First-principles data

[rev-vdW-DF2] the reaction O3* → O2* + O* on Ir(211) (remark: this method missed its lab check; a stray imaginary mode, so a lower structure may lie near; it probably has a faster way to split; no saddle, as the path falls straight to the products): barrier along the proposed path, relative to the adsorbed reactant = 0.00 eV